Calculated properties

With r2SCAN+rVV10, we obtain for RbPa2Br11 in I4/mcm, No. 140 a band centre from the valence band top (filled shells, Br 4p) of -1.24 eV.

With r2SCAN+rVV10, we obtain for Ra3InS4Cl in I4/mcm, No. 140 a band centre from the valence band top (filled shells, Cl 3p) of -3.00 eV.

With r2SCAN+U+rVV10, we obtain for InCrSnCl6 in P312, No. 149 a band centre from the valence band top (filled shells, Sn 5s) of -4.85 eV, an electrons per atom (filled shells, Sn 5p) of 1.3, an electrons per atom (filled shells, Cl 3p) of 5.4 and a band centre from the valence band top (filled shells, Cl 3p) of -3.19 eV.

Calculations on FeUI6 in C2/m, No. 12 with r2SCAN+U+rVV10 yield a band centre from the valence band top (filled shells, I 5p) of -2.09 eV.

Calculations on LaCuSnTeSe2 in Cmcm, No. 63 with r2SCAN+rVV10 yield a band centre from the valence band top (filled shells, Sn 5s) of -5.93 eV, an electrons per atom (filled shells, Sn 5p) of 1.6, an electrons per atom (filled shells, Te 5s) of 1.7, a band centre from the valence band top (filled shells, Te 5s) of -10.87 eV, an electrons per atom (filled shells, Te 5p) of 4.6 and a band centre from the valence band top (filled shells, Te 5p) of -2.35 eV.

Calculations on K2NpCl7 in C2/c with r2SCAN+U yield a band centre from the valence band top (filled shells, Cl 3p) of -1.57 eV.

Calculations on GeI3Cl in Pmn21, No. 31 with r2SCAN+rVV10 yield a band centre from the valence band top (filled shells, Cl 3p) of -2.82 eV.

With r2SCAN+rVV10, we obtain for FrBaSbS4 in P21/m, No. 11 a band centre from the valence band top (filled shells, S 3p) of -1.38 eV.

With r2SCAN, we obtain for Cu2MnSnTe2S2 in C2 a band centre from the valence band top (filled shells, S 3p) of -4.18 eV.

Calculations on Ca3GaAs3 in Cmce, No. 64 with r2SCAN+rVV10 yield a band centre from the valence band top (filled shells, As 4p) of -1.83 eV.

Calculations on ordered Tl2Te0.5S0.5 in C2/c, No. 15 with r2SCAN+rVV10 yield a band centre from the valence band top (filled shells, Te 5p) of -1.91 eV, an electrons per atom (filled shells, S 3p) of 4.6 and a band centre from the valence band top (filled shells, S 3p) of -2.20 eV.

Calculations on AlTi4Te8 in F-43m, No. 216 with r2SCAN+rVV10 yield a band centre from the valence band top (filled shells, Te 5p) of -2.72 eV.

Calculations on Cs2RbUCl6 in Pmmn, No. 59 with r2SCAN+U yield a band centre from the valence band top (filled shells, U 5f) of -0.11 eV, an electrons per atom (filled shells, Cl 3p) of 5.6 and a band centre from the valence band top (filled shells, Cl 3p) of -4.10 eV.

With r2SCAN, we obtain for Cu2ZrSe2S in C2/m, No. 12 a band centre from the valence band top (filled shells, S 3p) of -3.83 eV.

Calculations on Rb2NaTlBr4 in P2/m, No. 10 with r2SCAN+rVV10 yield a band centre from the valence band top (filled shells, Br 4p) of -1.49 eV.

Calculations on Fr2KAmCl6 in Fm-3m, No. 225 with r2SCAN+rVV10 yield a band centre from the valence band top (filled shells, Cl 3p) of -2.59 eV.

Calculations on LaSCl in P4/nmm with r2SCAN+rVV10 yield a band centre from the valence band top (filled shells, Cl 3p) of -3.22 eV.

Calculations on CsAcMgS3 in P21/m, No. 11 with r2SCAN+rVV10 yield a band centre from the valence band top (filled shells, S 3p) of -1.13 eV.

With r2SCAN+U, we obtain for K3PuI6 in P21/c, No. 14 a band centre from the valence band top (filled shells, I 5p) of -1.18 eV.

Calculations on La2AuInSe5 in Cmc21, No. 36 with r2SCAN+rVV10 yield a band centre from the valence band top (filled shells, In 5s) of -6.16 eV, an electrons per atom (filled shells, In 5p) of 1.6, an electrons per atom (filled shells, Se 4p) of 4.6 and a band centre from the valence band top (filled shells, Se 4p) of -2.47 eV.

Calculations on NaAgTeSe3 in P21/m with r2SCAN+rVV10 yield a band centre from the valence band top (filled shells, Se 4p) of -2.42 eV.

With r2SCAN+rVV10, we obtain for BaAg2SiSe3S in P1, No. 1 a band centre from the valence band top (filled shells, Se 4p) of -3.57 eV, an electrons per atom (filled shells, S 3p) of 4.9 and a band centre from the valence band top (filled shells, S 3p) of -3.99 eV.

With r2SCAN+rVV10, we obtain for KPbBiCl6 in P-31c, No. 163 a band centre from the valence band top (filled shells, Bi 6s) of -8.82 eV, an electrons per atom (filled shells, Bi 6p) of 1.8, an electrons per atom (filled shells, Cl 3p) of 5.5 and a band centre from the valence band top (filled shells, Cl 3p) of -1.71 eV.

Calculations on Zn2Sn2Sb3As in C2 with r2SCAN+rVV10 yield a band centre from the valence band top (filled shells, As 4p) of -3.23 eV.

With r2SCAN+U+rVV10, we obtain for TlCaVCl6 in P312, No. 149 a band centre from the valence band top (filled shells, Cl 3p) of -2.44 eV.

Calculations on LiTl2HgCl5 in Cmc21, No. 36 with r2SCAN+rVV10 yield a band centre from the valence band top (filled shells, Cl 3p) of -2.27 eV.

With r2SCAN+rVV10, we obtain for Ag2GeTe3 in Cmc21, No. 36 a band centre from the valence band top (filled shells, Te 5s) of -11.43 eV, an electrons per atom (filled shells, Te 5p) of 4.4 and a band centre from the valence band top (filled shells, Te 5p) of -2.87 eV.

Calculations on Rb6InBi3 in P21/m, No. 11 with r2SCAN+rVV10 yield a band centre from the valence band top (filled shells, Bi 6s) of -9.70 eV, an electrons per atom (filled shells, Bi 6p) of 4.3 and a band centre from the valence band top (filled shells, Bi 6p) of -0.89 eV.

With r2SCAN+rVV10, we obtain for CsKUS3 in C2/c, No. 15 a band centre from the valence band top (filled shells, U 5f) of -0.74 eV, an electrons per atom (filled shells, S 3p) of 4.7 and a band centre from the valence band top (filled shells, S 3p) of -2.34 eV.

Calculations on RbAgYCl5 in C2/c with r2SCAN+rVV10 yield a band centre from the valence band top (filled shells, Cl 3p) of -2.33 eV.

With r2SCAN+rVV10, we obtain for CrSbSe3 in Pnma, No. 62 a band centre from the valence band top (filled shells, Se 4p) of -2.91 eV.

Calculations on Li2CdGeCl6 in R3, No. 146 with r2SCAN yield a band centre from the valence band top (filled shells, Cl 3p) of -2.30 eV.